DFT results

## N<sub>2</sub>O on CH<sub>3</sub>-precovered Ru(0001) (5.9 CH<sub>3</sub>/nm²), slab cell with a surface area of 1.02 nm²
rev-vdW-DF2 results
nearest surface Ru distance from adsorbate N: 1.95 Å
nearest surface Ru distance from adsorbate O: 2.01 Å
N-N bond length of the adsorbed species: 1.21 Å
length of the N–O bond in the adsorbed state: 1.41 Å

## the reaction Pt(CH2CHCH2)2* → Pt(CH2CHCH2)(CH2CCH2)* + H* on Pt(111)
r²SCAN+rVV10//rev-vdW-DF2 results
remark: the same calculation in rev-vdW-DF2 missed its lab check
forward activation barrier from the adsorbed reactant: 0.71 eV
apparent activation energy relative to the gas-phase reactant: -3.13 eV

## wurtzite GaN [P63mc], In on Ga's site next to interstitial N, net spin 1 μB at charge 0 and 0 μB at charge -1
r²SCAN + one-dimensional multiphonon theory with HSE06 coupling results
remark: the pair isn't bound at some charges; other routes probably dominate; such values missed their lab check badly, and real capture can be far faster
hole capture cross-section σ<sub>p</sub> at 300 K via direct multiphonon emission, defect charge q = -1 before capture: 2.6e-20 cm²

## reaction Ru(dmbd)(CO)3* → Ru(CO)3* + dmbd* on Al/Ru-terminated RuAl(110), dmbd: 2,3-dimethylbutadiene
RPBE//rev-vdW-DF2 results
remark: this method puts whole depositions too far uphill
reaction energy for separately adsorbed reactants and products: -1.23 eV